crystal & case & functional & peak retarding force on the recoiling hydrogen atom [eV/Å] & vertical rise Δz of H at maximum force [angstrom] & ejection angle from the surface normal as the H clears the surface [degrees] & kinetic energy of H parallel to the surface at the moment of escape [eV] & substrate kinetic energy as the hydrogen atom escapes from the surface [eV] & maximum atomic displacement in the slab as the H atom clears the surface [angstrom] \\
\hline
Si(110), with one H on each top Si atom, then modified (added H: 9.6 per nm²) & recoil ejection of H from the surface, kick along the outward normal to the H atom, which has 1 H-Si bond to the surface and is outermost, 1.25 nm² cell at 0 K, one trajectory after a recoil of 3.933 eV & r²SCAN molecular dynamics & 3.07 & 0.53 & 25 & 0.04 & 0.09 & 0.39 \\